Computed values

TaTiSi4 (Amm2) (fixed ZrTiSi4 cell) was studied in r²SCAN, where its density of states N(E) averaged over approximately EF ± 0.2 eV equals 0.464 states/eV per atom.